bare Co(0001), surface Co atom (bonded to 9 Co, and to Si of the adsorbate; level with the adsorbate-free surface's top heavy atom) beside the adsorbed product of the step SiH3(NiPr2) → SiH3* + NiPr2*, coverage 1.19 per nm²; r2SCAN ΔSCF on r2SCAN+rVV10 geometries (remark: its lab check passed, but had no case like this; the product may have lower forms; about the mean of a spin-split line); Co 2p3/2 core-level shift with respect to the substrate line: -0.02 eV; Co 2p3/2 core-level shift excluding final-state screening, relative to the same line of the substrate: -0.12 eV; Co 2p3/2 final-state shift vs. the substrate line: 0.10 eV